DFT results

Within DFT-HSE06, O_{N}–Va_{Ga} in GaN (lowest-energy configuration for each charge state) (remark: not checked against measurements) is found to have a P_min (q = -2, EF at VBM), lowest principal value of the elastic dipole tensor Pij (P > 0 for expansion) of 1.9 eV, an intermediate principal component of the defect elastic dipole in charge state -2, Fermi energy at the valence-band maximum, positive for a defect that expands the host of 3.0 eV and a highest elastic dipole principal value for the defect with charge -2, Fermi level at the top of the valence band (expansion positive) of 4.9 eV.
Within DFT-r2SCAN, F_{C}–P_{Si} in 4H-SiC in P6₃mc (lowest-energy configuration for each charge state) (remark: not checked against measurements) is found to have a P_min (q = +2, EF at VBM), lowest principal value of the elastic dipole tensor Pij (P > 0 for expansion) of -3.3 eV, an intermediate principal component of the defect elastic dipole in charge state +2, Fermi energy at the valence-band maximum, positive for a defect that expands the host of 4.9 eV and a highest elastic dipole principal value for the defect with charge +2, Fermi level at the top of the valence band (expansion positive) of 16.8 eV.